First-principles data

Calculations on ZrSiSb [No. 129] (compare: mixture) with LDA yield a DFT-LDA atomic volume of 19.43 Å³/atom and a LDA formation energy of -0.689 eV/atom.